formula & case & functional & remark & segregation energy from a substitutional site in bulk RuAl (negative if bound) [eV] \\
\hline
Cl substituting for Al at the Σ7 (321)[-111] symmetric tilt grain boundary in CsCl-type RuAl & substituting for Al 2.3 Å from the boundary plane, one solute atom per 1.00 nm² & DFT (r2SCAN) & not checked against measurements & -0.75 \\